{"formula": "decomposition of surface-bound SiH2Cl to surface-bound SiHCl and hydrogen adatom on Ru(0001)", "xc": "RPBE//rev-vdW-DF2", "activation energy from the adsorbed reactant [eV]": 0.39}
{"formula": "amorphous Ga-Zn oxide (Ga:Zn = 1:1)", "case": "O atom (bonded to 2 Ga and 1 Zn; 2.84 Å from the defect) at an O vacancy holding one H (charge -1; as H on metal; the missing O was bonded to 3 Ga; nearest metals Ga at 1.8 Å, Ga at 1.9 Å, Ga at 2.3 Å, Zn at 3.1 Å and Zn at 3.2 Å)", "xc": "r2SCAN", "remark": "such values missed their lab check; a learned potential made the glass; metals trap two of the electrons, and in HSE06 such forms are almost never as stable as charge +1", "¹⁷O QCC (C_Q) [MHz]": 5.79, "asymmetry parameter η of the electric field gradient tensor": 0.05}
{"formula": "InGaZnO4 in the amorphous phase", "case": "O atom (of a hydroxyl; neighbours Ga at 1.90 Å (which has 4 O), In at 2.29 Å (5 O); H at 0.985 Å; 0.98 Å from the defect) at interstitial H (charge +1; as a hydroxyl; nearest metals Ga at 2.4 Å, Zn at 2.5 Å, In at 2.7 Å, Ga at 2.8 Å and In at 3.1 Å)", "xc": "LAK with a full core hole on r2SCAN geometries", "remark": "such values missed their lab check; a learned potential made the glass", "O K-edge onset energy relative to that of the same atom in the defect-free cell [eV]": 2.00, "O K-edge XAS centroid shift vs. the same atom in the defect-free structure [eV]": 0.92}
{"formula": "decomposition of surface-bound SiH3CH3 to surface-bound SiH2CH3 and hydrogen adatom on W(110)", "xc": "RPBE//rev-vdW-DF2", "remark": "it probably has a faster way to split", "activation energy from the adsorbed reactant [eV]": 0.02, "saddle-point energy with respect to the gaseous reactant [eV]": -2.13}
{"formula": "amorphous In-Ga-Zn oxide (In:Ga:Zn = 3:1:1)", "case": "O atom (bonded to 2 In, 1 Ga and 1 Zn; to 1 In, 1 Ga and 1 Zn without the defect; 2.74 Å from the defect) at an O vacancy (charge 0; the missing O was bonded to 2 In, 1 Ga and 1 Zn; nearest metals In at 1.4 Å, Ga at 1.7 Å, Zn at 2.5 Å, In at 2.5 Å and In at 3.7 Å)", "xc": "r2SCAN", "remark": "not checked against measurements; a learned potential made the glass; with the core hole its sign may differ", "initial-state O 1s core-level shift (CLS) from the mean O binding energy in the defect-free film [eV]": -0.35, "O 1s BE shift (initial state only, same atom, defective minus pristine) [eV]": 0.06}
{"formula": "gas-phase dissociative ionization e⁻ + tBuCHO → tBu + HCO⁺ + 2 e⁻", "case": "parent molecule: 2,2-dimethylpropanal", "xc": "CCSD(T)//ωB97X-D3(BJ)", "thermochemical onset at 0 K [eV]": 11.58}
{"formula": "Si0.5Ge0.5(100)-(2×1), with one H on each dimer atom", "case": "C atom (in C2H5; bonded to 3 H and C) of reacted ZnEt2 (split into C2H5Zn (on Ge) and C2H5 (on Si)), coverage 0.82 per nm²", "xc": "PBEsol ΔSCF on r2SCAN+rVV10 geometries", "remark": "its lab check passed, but had no case like this; one random arrangement of the alloy; other products may be lower", "binding energy Eb of the carbon 1s level with respect to the vacuum level of the surface without adsorbates (calibrated to one measured line) [eV]": 289.69}
{"formula": "C vacancy in a stack of amorphous HfO2 between Ti3AlC(001) electrodes", "case": "2.0 angstrom beneath interface no. 1 within the electrode, bonding partners 6 Ti, 7.2×10¹³ per square centimetre", "xc": "HSE06", "remark": "one site in one model; run without spin; only its sign was checked against measurements", "shift of the metal/oxide barrier for electrons (positive toward higher effective work function) [eV]": 0.02}